DFT results

Nb7C2 (Cmc21)
functional: DFT-r2SCAN
formation energy: -0.33 eV/atom

Gd2Ni2O5 (P-1)
functional: r²SCAN+U
formation energy: -2.57 eV/atom

MnCuSiO₄ (Pnma)
functional: r²SCAN+U
formation energy: -2.13 eV/atom

TiZn₃O₅ (P6₃/mmc)
functional: DFT-r2SCAN
formation energy: -2.06 eV/atom

TaTi₂N₂ (C2/m)
functional: DFT-r2SCAN
formation energy: -1.56 eV/atom

Zn3Ge3N4 (P1)
functional: DFT-r2SCAN
formation energy: -0.19 eV/atom

Cu₃Co₂La (P6/mmm)
functional: DFT-r2SCAN
formation energy: -0.08 eV/atom

PdScB (Cmmm)
functional: DFT-r2SCAN
formation energy: -0.83 eV/atom